## YSiTe₃ in #148
r2SCAN+rVV10 results
formation enthalpy: -0.91 eV atom⁻¹

## Cs₂La₃Ga₅Si₄ in #12
r2SCAN+rVV10 results
formation enthalpy: -0.52 eV atom⁻¹

## GdGe39SbTe8Se31 in P1
r²SCAN results
formation enthalpy: -0.17 eV atom⁻¹

## SnO₂ in #60
r²SCAN results
formation enthalpy: -1.85 eV atom⁻¹
expt.: SnO2 (tetragonal, P42/mnm): formation enthalpy = -577.6 kJ/mol, or -1.995 eV/atom (298.15 K)

## La₅V₂O₁₂ in #5
r2SCAN+U results
formation enthalpy: -3.42 eV atom⁻¹

## Ni₁₃Al₂Te₅ in #87
r²SCAN results
formation enthalpy: -0.29 eV atom⁻¹

## BiHf₇Si₇BO₃₂ in #25
r2SCAN+rVV10 results
formation enthalpy: -3.26 eV atom⁻¹

## Zr₃Tl₂N₂ in #166
r²SCAN results
formation enthalpy: -1.07 eV atom⁻¹